DFT results

Within BEEF-vdW against the same mixture relaxed again, kappa-phase Hf₉Os₄B (compare: mixture) is found to have a reaction energy for formation from competing phases with the BEEF-vdW functional of 112 meV per atom.